Computed values

monoclinic ordered In$_{0.125}$Al$_{0.875}$N (space group Cm), P in an interstitial position (P$_{i}$), ordered alloy, Δμ_P = -1.29 eV relative to the elemental phase
functional: r²SCAN with HSE06 band edges
remark: a lower state may be missing; not checked against measurements
defect formation energy of the +2 charge state for E$_{F}$ at the valence band edge: 3.81 eV
defect formation energy of the +1 charge state for E$_{F}$ at the valence band edge: 5.05 eV
defect formation energy of the 0 charge state for E$_{F}$ at the valence band edge: 7.32 eV
defect formation energy of the -1 charge state for E$_{F}$ at the valence band edge: 10.62 eV
defect formation energy of the -3 charge state for E$_{F}$ at the valence band edge: 20.66 eV
defect formation energy E^f for a mid-gap Fermi level: 7.31 eV